At the PBE level, AgHgSbTe3 (space group Cc, #9) shows a formation energy of -0.07 eV/atom. According to PBE, Cu2ScS3 (space group R3m, #160) has a density of 4.07 g/cm³, an energy above competing phases of 8 meV/atom, a cohesive energy of 4.32 eV/atom and a states at Fermi level of 0.35 per eV per atom. At the r2SCAN+U level, YMn2PdO6 (space group Cmmm, #65) shows a volume of 11.3 Å³/atom. At the PBE level, Na2CrS2 (space group Cmc21, #36) shows a volume of 21.6 Å³/atom.